Computed values

Crystal; Case; Method; Remark; Result
OH-functionalized amorphous SiO₂ at 4.1 OH/nm²; etch step (*O)3SiF + HCOOH(g) → (*O)2SiF(OCHO) + *OH (HCOOH breaking the Si-O back bond), at the Si atom initially bonded to one F (1.59 Å) and three O (1.60, 1.61, 1.63 Å), 1.63 Å bond cleaved, 1.45 nm² surface cell; HSE06-D3(BJ)//r2SCAN+rVV10; "one patch of a glass that a learned potential made; one site of one small amorphous model; the reference surface relaxed to a lower form; the surface is metastable, as it has a lower form"; "calculated band gap of the thin slab before the reaction step, including surface states 7.55 eV; HOMO level of the slab before the etch step (E_vac = 0) -9.38 eV; vacuum-referenced lowest unoccupied eigenvalue of the slab prior to the step -1.84 eV; calculated transition-state bandgap of the thin slab with surface states 7.45 eV; calculated thin-slab energy gap with the products still on the surface, taking surface states into account 7.10 eV"
Si(100)-(2×1):H with one H per dimer atom; "etch step (*O)2(*SiH)SiH + H(g) → (*O)(*SiH)SiH• + *OH (H• breaking the Si-O back bond, from the O side; O inserted in two of its back bonds), 1.18 nm² surface cell"; r2SCAN+rVV10; its k-points omit Γ, so the gap may be too wide; "calculated band gap of the thin slab before the reaction step, including surface states 1.78 eV; calculated thin-slab E_gap incl. surface states after reaction and desorption of any volatile product 1.52 eV"
amorphous Si₃N₄ surface bearing 4.3 fluorine atoms and 4.3 NH groups per square nanometer; "etch step (*N)SiF3 + H(g) → *N• + SiHF3(g) (H• breaking the last Si-N back bond, from the Si side; once the site has reacted with 2 HF), at a site with one Si that starts bonded to F at 1.57, F at 1.58, F at 1.58 and N at 1.67 Å, whose 1.67 Å bond breaks, 1.16 nm² cell"; HSE06-D3(BJ)//r2SCAN+rVV10; "one patch of a glass that a learned potential made; one site of one small amorphous model; the surface is metastable, as it has a lower form"; "calculated band gap of the thin slab before the reaction step, including surface states 5.08 eV; HOMO level of the slab before the etch step (E_vac = 0) -6.86 eV; vacuum-referenced lowest unoccupied eigenvalue of the slab prior to the step -1.79 eV"
Ge(100)-(2×1):H with one H per dimer atom; "etch step (*Ge)2GeF2 + H2O(g) → (*Ge)GeF2(OH) + *GeH (H2O breaking the Ge-Ge back bond; once the site has reacted with 1 HF), 1.28 nm² surface cell"; HSE06-D3(BJ)//r2SCAN+rVV10; its k-points omit Γ, so the gap may be too wide; "calculated band gap of the thin slab before the reaction step, including surface states 1.83 eV; HOMO level of the slab before the etch step (E_vac = 0) -5.45 eV; vacuum-referenced lowest unoccupied eigenvalue of the slab prior to the step -3.62 eV; calculated transition-state bandgap of the thin slab with surface states 1.70 eV; calculated thin-slab energy gap with the products still on the surface, taking surface states into account 1.86 eV"